{"compound": "Co₂Rh₄Ni₅", "space_group": "P-1", "method": "DFT (LDA)", "remark": "doubtful: it includes the strain energy of another functional's geometry", "energy of formation [eV/atom]": 0.06}